Simulation summary

Compound & Case & Functional & Remark & Result \\
\hline
bare β-Si3N4(10-10) & C atom (in CH3; bonded to 3 H, and to Si of the surface; one of 2 alike) of reacted InMe3 (split into CH3In (on N) and 2 × CH3 (on Si)), coverage 0.76 per nm² & r2SCAN+rVV10 & other products may be lower & length of the C–H bond 1.09 Å; C–Si bond length to the surface 1.85 Å; z coordinate relative to the highest non-hydrogen atom of the slab without adsorbate 2.4 Å \\
hydroxylated (0001) surface of α-Al$_{2}$O$_{3}$ with a bridging OH density of 15.3 nm⁻² & C atom (in a molecule with no bond to the surface; bonded to H, 2 C and Hf; one of 8 alike) of intact adsorbed Hf(MeCp)2Me(OMe), adsorbate coverage of 0.73 per nm² & r2SCAN+rVV10 & - & length of the C–H bond 1.08 Å; C-C bond length (min) 1.41 Å; d$_{max}$(C–C) 1.42 Å; length of the C–Hf bond 2.53 Å; z coordinate relative to the highest non-hydrogen atom of the slab without adsorbate 5.2 Å \\
clean Ge(100)-p(2×2) with buckled dimers & C atom (bonded to 3 H and Al; one of 2 alike) of intact adsorbed AlMe2Cl, adsorbate coverage of 0.78 per nm² & r2SCAN+rVV10 & at best metastable, as a reacted form is lower & length of the C–H bond 1.09 Å; length of the C–Al bond 1.95 Å; z coordinate relative to the highest non-hydrogen atom of the slab without adsorbate 3.5 Å \\
α-cristobalite SiO2(101) with 4.9 single silanols per nm² & C atom (in a molecule with no bond to the surface; bonded to 2 H, O and C; one of 3 alike) of intact adsorbed Sb(OEt)3, coverage 0.61 per nm² & r2SCAN+rVV10 & - & length of the C–H bond 1.09 Å; length of the C–O bond 1.44 Å; d(C–C) 1.51 Å; z coordinate relative to the highest non-hydrogen atom of the slab without adsorbate 2.9 Å \\
hydroxylated monoclinic (-111) HfO$_{2}$ with surface densities of 2.3 × 10¹⁴ cm⁻² terminal OH, 2.3 × 10¹⁴ cm⁻² bridging OH and 2.3 × 10¹⁴ cm⁻² H$_{2}$O & C atom (in C4H10AlO; bonded to 3 H and C; one of 2 alike) of the adsorbed product of the step O-H* + AlMe2(OiPr) → O-AlMe(OiPr)* + CH4, adsorbate coverage of 0.76 per nm² & r2SCAN+rVV10 & the product may have lower forms & length of the C–H bond 1.09 Å; d(C–C) 1.52 Å; z coordinate relative to the highest non-hydrogen atom of the slab without adsorbate 1.6 Å \\
Si$_{0.5}$Ge$_{0.5}$(100)-(2×1) with the dangling bond of every dimer atom saturated by one Cl & C atom (in C2H5; bonded to 2 H and C, and to Ge of the surface) of reacted GaEt3 (split into C4H10ClGa (with Cl from the slab, on Cl) and C2H5 (on Ge)), adsorbate coverage of 0.82 per nm² & r2SCAN+rVV10 & one random arrangement of the alloy; other products may be lower & length of the C–H bond 1.09 Å; d(C–C) 1.52 Å; C–Ge bond length to the surface 1.98 Å; z coordinate relative to the highest non-hydrogen atom of the slab without adsorbate 0.0 Å \\
chlorinated rutile TiO2(110), with 2.6 terminal Cl and 2.6 bridging Cl per nm² & C atom (bonded to 3 H and O) of intact adsorbed MeOH, coverage 0.87 per nm² & r2SCAN+rVV10 & - & length of the C–H bond 1.09 Å; length of the C–O bond 1.44 Å; z coordinate relative to the highest non-hydrogen atom of the slab without adsorbate 0.5 Å \\
bare Cu(111) & C atom (bonded to H and C, and to 3 Cu of the surface; one of 2 alike) of intact adsorbed C2H2, coverage 1.14 per nm² & r2SCAN+rVV10 & - & length of the C–H bond 1.09 Å; d(C–C) 1.37 Å; min. C-Cu bond length (to surface) 2.02 Å; d$_{max}$(C–Cu_surf) 2.09 Å; z coordinate relative to the highest non-hydrogen atom of the slab without adsorbate 1.5 Å \\
bare Mo(110) & C atom (bonded to 3 H and N) of intact adsorbed MeNH2, coverage 0.89 per nm² & r2SCAN+rVV10 & - & length of the C–H bond 1.09 Å; length of the C–N bond 1.48 Å; z coordinate relative to the highest non-hydrogen atom of the slab without adsorbate 3.2 Å \\
hydroxylated (0001) surface of wurtzite ZnO with 5.6 bridging OH groups per nm² & C atom (bonded to H, N and C; one of 2 alike) of intact adsorbed pyridine, adsorbate coverage of 0.92 per nm² & r2SCAN+rVV10 & the slab has an unscreened polarization field; a bond of the surface opens & length of the C–H bond 1.09 Å; length of the C–N bond 1.34 Å; d(C–C) 1.39 Å; z coordinate relative to the highest non-hydrogen atom of the slab without adsorbate 1.4 Å \\
Ru(0001), with a quarter layer of O in hcp hollows (2×2) & C atom (bonded to 3 H and F) of intact adsorbed CH3F, coverage 0.99 per nm² & r2SCAN+rVV10 & - & length of the C–H bond 1.09 Å; length of the C–F bond 1.42 Å; z coordinate relative to the highest non-hydrogen atom of the slab without adsorbate 2.1 Å \\
bare monoclinic ZrO2(-111) & C atom (bonded to 3 H and C; one of 3 alike) of intact adsorbed dicobalt hexacarbonyl tert-butylacetylene, coverage 0.75 per nm² & r2SCAN+rVV10 & at best metastable, as a reacted form is lower & length of the C–H bond 1.09 Å; d(C–C) 1.54 Å; z coordinate relative to the highest non-hydrogen atom of the slab without adsorbate 5.1 Å \\
bare Rh(111) surface & C atom (in C5H5Ru; bonded to H, 2 C and Ru; one of 5 alike) of reacted RuCp2 (split into C5H5Ru (on Rh) and C5H5 (on Rh)), adsorbate coverage of 1.01 per nm² & r2SCAN+rVV10 & other products may be lower & length of the C–H bond 1.08 Å; d(C–C) 1.43 Å; length of the C–Ru bond 2.24 Å; z coordinate relative to the highest non-hydrogen atom of the slab without adsorbate 3.8 Å \\